Simulation summary

bulk diffusion of La in Rh / RPBE (remark: the same calculation in r2SCAN missed its lab check) / migration barrier of the pair of substitutional La and a vacancy on Rh sites: 1.85 eV